Simulation summary

- hydroxylated monoclinic ZrO2(-111) surface (4.5 bridging OH/nm²), surface Zr atom (bonded to 6 O, and to N of the adsorbate; 1.3 Å below the adsorbate-free surface's top heavy atom) beside intact adsorbed (3-aminopropyl)triethoxysilane, adsorption density 0.75 nm⁻²: r2SCAN+rVV10 (remark: a bond of the surface opens) shortest bond length Zr-O 2.06 Å, longest bond length Zr-O 2.27 Å, bond length Zr-N (to the adsorbate) 2.38 Å